DFT results

[DFT-PBEsol] Co3PtPdNi7 (space group Fmmm): ΔE_f = 0.01 eV atom⁻¹
[DFT (r2SCAN)] Y4Sb3Se (space group Pmm2): ΔE_f = -1.50 eV atom⁻¹
[SCAN] Ca4As2HBr (space group R-3m): ΔE_f = -1.37 eV atom⁻¹
[BEEF-vdW] Pt4NiCu5 (space group C2/m): ΔE_f = -0.11 eV atom⁻¹
[DFT (r2SCAN)] Mg2PSb3 (space group Cmc21): ΔE_f = -0.09 eV atom⁻¹
[DFT (r2SCAN)] FeCo3Ni (space group Pmm2) (remark: not the ground state; doubtful: it includes the strain energy of another functional's geometry): ΔE_f = 0.13 eV atom⁻¹
[WC] MgCu2HfTe4 (space group I-42m): ΔE_f = -0.25 eV atom⁻¹
[DFT-PBEsol] ScPt2Zn (space group P4/mmm): ΔE_f = -0.95 eV atom⁻¹
[LAK] CaCo2Si2 (space group I4/mmm) (remark: doubtful: it includes the strain energy of another functional's geometry): ΔE_f = -0.36 eV atom⁻¹
[rev-vdW-DF2] Pb3Hg2S5 (space group R3m): ΔE_f = -0.43 eV atom⁻¹
[DFT (r2SCAN)] TiCrC (space group R3m): ΔE_f = -0.26 eV atom⁻¹
[hybrid DFT (HSE06)] IrPd7 (space group Fm-3m): ΔE_f = 0.04 eV atom⁻¹
[DFT-PBEsol] MgTa2B6 (space group P6/mmm): ΔE_f = -0.60 eV atom⁻¹
[DFT (r2SCAN)] ZrCo2Zn (space group Fm-3m): ΔE_f = -0.21 eV atom⁻¹
[hybrid DFT (HSE06)] V4CdO10 (space group Amm2): ΔE_f = -2.31 eV atom⁻¹
[r2SCAN-L] TiCu4Cd (space group F-43m): ΔE_f = -0.04 eV atom⁻¹
[DFT (r2SCAN)] Sc4Ru (space group R-3m): ΔE_f = -0.26 eV atom⁻¹
[optPBE-vdW] PtSnSe3 (space group P1), P1 ordered phase (remark: doubtful: it includes the strain energy of another functional's geometry): ΔE_f = -0.18 eV atom⁻¹
[DFT-PBEsol] La3SnC2 (space group I4/mmm): ΔE_f = -0.10 eV atom⁻¹
[PET-OMat-S (machine-learned potential)] SrRhNiBiSb (space group P4/nmm): ΔE_f = -0.51 eV atom⁻¹
[DFT-PBEsol] Sr2Y2O5 (space group P4/mmm): ΔE_f = -3.10 eV atom⁻¹
[PET-OMAD-S (machine-learned potential)] CuHSe (space group Ama2): ΔE_f = -0.03 eV atom⁻¹
[DFT (LDA)] V2SiAs2S2 (space group P-6m2) (remark: doubtful: it includes the strain energy of another functional's geometry): ΔE_f = -0.18 eV atom⁻¹
[DFT-PBEsol] Sc2InP (space group R-3m): ΔE_f = -0.97 eV atom⁻¹